Mo₃WN₆ [Cm]; r²SCAN; total magnetic moment per atom 0.00 μB per atom
YF3 [Cmcm]; r2SCAN+rVV10; total magnetic moment per atom 0.00 μB per atom
Au₃RuP₃ [P1̄]; r2SCAN+rVV10; total magnetic moment per atom 0.00 μB per atom
Ti₄Fe₁₁O₂₀ [C2/c]; r2SCAN+U; total magnetic moment per atom 0.11 μB per atom
ZrSi₃ [Cmcm]; r²SCAN; total magnetic moment per atom 0.00 μB per atom
Ni₂Mn₅VTi₂Zr₂ [Cm]; r²SCAN; total magnetic moment per atom 0.77 μB per atom
Al₂MnLi [P4/mmm]; r²SCAN; total magnetic moment per atom 0.00 μB per atom
Mg₃YAsP₂ [P6₃mc]; r2SCAN+rVV10; total magnetic moment per atom 0.00 μB per atom
CuZrSc₂ [Cmcm]; r²SCAN; total magnetic moment per atom 0.00 μB per atom
Al₂Te₂S [P6₁]; r2SCAN+rVV10; total magnetic moment per atom 0.00 μB per atom
diindium monoxide (In₂O) [P3̄m1]; r2SCAN+U; total magnetic moment per atom 0.00 μB per atom
ScAg₂Cl₇ [C2/c]; r2SCAN+rVV10; total magnetic moment per atom 0.00 μB per atom
VCoY₂N₄ [P2₁/c]; r²SCAN; total magnetic moment per atom 0.25 μB per atom
ZrAl₂N₃ [P3m1]; r²SCAN; total magnetic moment per atom 0.00 μB per atom
Al₃CoPa₂ [P6₃/mmc]; r²SCAN; total magnetic moment per atom 0.01 μB per atom
Zr₃N [Im3̄]; r²SCAN (remark: the magnetic order is undecided); total magnetic moment per atom 0.12 μB per atom
Sc5Sn3 [P63/mcm]; r²SCAN; total magnetic moment per atom 0.00 μB per atom
Al5Sb4P [P21]; r2SCAN+rVV10; total magnetic moment per atom 0.00 μB per atom
Ga₂CoSe₃ [P2₁/m]; r2SCAN+rVV10; total magnetic moment per atom 0.00 μB per atom
SnZnCs₂ [Cmcm]; r²SCAN; total magnetic moment per atom 0.00 μB per atom
Zr₃Fe₃Mn₂Y₄Ca₄O₂₄ [Cc]; r²SCAN; total magnetic moment per atom 0.00 μB per atom
Mn₂₃Ni₇O₄₀ [C2]; r2SCAN+U; total magnetic moment per atom 1.16 μB per atom
In2HfO5 [P-1]; r²SCAN; total magnetic moment per atom 0.00 μB per atom
Ir₃FeU₂ [P6₃/mmc]; r²SCAN; total magnetic moment per atom 0.18 μB per atom